DFT results

Formula & Symmetry & Functional & Result \\
\hline
Hf$_{2}$ZrCu & No. 123 & r²SCAN & nearest-neighbour bond length d(Hf–Cu) 2.82 Å; nearest-neighbour bond length d(Hf–Zr) 3.15 Å \\
Na2MnRh2Se6 & C2/m & r²SCAN & nearest-neighbour bond length d(Mn–Se) 2.50 Å; nearest-neighbour bond length d(Rh–Se) 2.50 Å; nearest-neighbour bond length d(Na–Se) 2.98 Å \\